silicon substituted for carbon near the interface of SiO₂ with the (1-100) face of 4H-SiC, in 4H-SiC, d = 2.1 Å from interface 2, site CN = 4 (Si) by HSE06 (remark: one site in one model; a metastable level; includes a wider rearrangement of the stack; its depth differs with its charge; this method missed its lab check) -> thermodynamic transition level ε(+2/+1) relative to the 4H-SiC valence band maximum 1.20 eV, thermodynamic charge-transition level ε(+2/+1) below the conduction-band minimum of 4H-SiC 1.93 eV, +2/+1 CTL referenced to the VBM of amorphous SiO₂ 3.70 eV, conduction band minimum of amorphous SiO₂ minus the (+2/+1) charge transition level 3.78 eV